r²SCAN predicts that a Ga atom (bonded to 4 O; 3.95 Å from the defect) at interstitial H (charge +1; as a hydroxyl; nearest metals In at 2.6 Å, In at 2.7 Å, Zn at 2.8 Å, Zn at 3.0 Å and In at 3.1 Å) in low-density amorphous InGaZnO4 (5.53 g/cm³) (remark: not checked against measurements; a learned potential made the glass; without the cell's charged background, about 0.2 eV higher per unit of positive charge; with the core hole its sign may differ) has an initial-state Ga 1s binding-energy shift (relative to its element's mean in the defect-free film) of -0.43 eV and an initial-state Ga 1s binding-energy shift (relative to the same atom without the defect) of -0.21 eV.